Calculated properties

1. 2H-WS2 (space group P63/mmc): GW (G0W0 from PBEsol) theoretical smallest direct gap 2.282 eV [experimental value: smallest direct gap = 1.98 eV (300 K, A exciton transition energy, exciton binding not added)]
2. CaMg2PdPt (space group Cmcm): DFT (PBEsol) theoretical E_g 0.00 eV